First-principles data

Task: estimate the DFT (r2SCAN) result for the (11-20) surface of AgInSe2 (space group R-3m) (3.9 Å film).
Answer: average nearest-neighbor distance 2.478 Å, z_max − z_min of the slab's atomic positions 3.305 Å and minimum distance between any two atoms 2.440 Å

Task: estimate the HSE06+D3 result for an ultrathin sheet of PdSe6I2 (space group P-1, no. 2) (2 layers).
Answer: average nearest-neighbor distance 2.411 Å, distance between the outermost atomic planes 10.97 Å and average interlayer spacing 6.803 Å

Task: estimate the DFT (PBEsol) result for the (010) surface of LiSeAsS (space group Cm) (10.6 Å film).
Answer: average nearest-neighbor distance 2.357 Å, z_max − z_min of the slab's atomic positions 7.994 Å and minimum distance between any two atoms 2.178 Å

Task: estimate the hybrid DFT (HSE06) result for Rb2SrSn2Se4(010) surface (space group C2/m, no. 12) (6.3 Å film).
Answer: average nearest-neighbor distance 2.794 Å, z_max − z_min of the slab's atomic positions 4.236 Å and minimum distance between any two atoms 2.457 Å

Task: estimate the DFT (PBEsol) result for MnPt5Ni6(010) surface (space group Cmmm, no. 65) (11.2 Å film).
Answer: average nearest-neighbor distance 2.533 Å, z_max − z_min of the slab's atomic positions 9.392 Å and minimum distance between any two atoms 2.477 Å

Q: What does DFT (r2SCAN) give for the (101) surface of MgSc5Pt4 (space group P4/mmm) (9.8 Å film)?
A: The average nearest-neighbor distance is 2.713 Å, the z_max − z_min of the slab's atomic positions is 9.312 Å and the minimum distance between any two atoms is 2.634 Å.

Q: What does DFT (PBEsol) give for a film, in (010) orientation, of Y2NiGe (about 8 Å thick (on the ordered crystal's own axes), with Pd for the outermost Ni)?
A: The average nearest-neighbor distance is 2.671 Å, the distance between the outermost atomic planes is 6.167 Å and the distance from a substituent to the closest unsubstituted atom of the slab is 2.691 Å.

Q: What does DFT (r2SCAN) give for Ti5Cu(100) surface (space group Cmmm, no. 65) (6.0 Å film)?
A: The average nearest-neighbor distance is 2.692 Å, the z_max − z_min of the slab's atomic positions is 4.423 Å and the minimum distance between any two atoms is 2.620 Å.

Q: What does DFT (r2SCAN) give for orthorhombic CsAgCl2(001) surface (11.1 Å film)?
A: The average nearest-neighbor distance is 2.793 Å, the z_max − z_min of the slab's atomic positions is 8.816 Å and the minimum distance between any two atoms is 2.514 Å.

Task: estimate the DFT (PBEsol) result for a film, in (11-20) orientation, of VTlF2 (about 10 Å thick (on the ordered crystal's own axes), with Ga for the outermost Tl).
Answer: average nearest-neighbor distance 2.214 Å, distance between the outermost atomic planes 8.036 Å and distance from a substituent to the closest unsubstituted atom of the slab 2.794 Å

Q: What does DFT (r2SCAN) give for V3W3Mo2(100) surface (space group Immm, no. 71) (6.1 Å film)?
A: The average nearest-neighbor distance is 2.468 Å, the z_max − z_min of the slab's atomic positions is 5.084 Å and the minimum distance between any two atoms is 2.337 Å.

Q: What does DFT (PBEsol) give for a film, in (100) orientation, of CuZn2Al (about 9 Å thick (on the ordered crystal's own axes), with Au for the outermost Al)?
A: The average nearest-neighbor distance is 2.587 Å, the distance between the outermost atomic planes is 6.689 Å and the distance from a substituent to the closest unsubstituted atom of the slab is 2.622 Å.

Q: What does DFT (r2SCAN) give for the (11-20) surface of TiNbCAs (space group P-3m1) (6.5 Å film)?
A: The average nearest-neighbor distance is 2.211 Å, the z_max − z_min of the slab's atomic positions is 5.612 Å and the minimum distance between any two atoms is 2.047 Å.

Task: estimate the hybrid DFT (HSE06) result for yttrium orthotantalate(110) surface (space group I4_1md, no. 109) (7.3 Å film).
Answer: average nearest-neighbor distance 1.944 Å, z_max − z_min of the slab's atomic positions 6.931 Å and minimum distance between any two atoms 1.831 Å

Task: estimate the DFT (r2SCAN) result for BaMoSbO6(11-20) surface (space group P312, no. 149) (8.1 Å film).
Answer: average nearest-neighbor distance 1.953 Å, z_max − z_min of the slab's atomic positions 7.769 Å and minimum distance between any two atoms 1.704 Å

Task: estimate the DFT (r2SCAN) result for the (101) surface of TaRh (space group P4/mmm) (13.7 Å film).
Answer: average nearest-neighbor distance 2.664 Å, z_max − z_min of the slab's atomic positions 11.57 Å and minimum distance between any two atoms 2.627 Å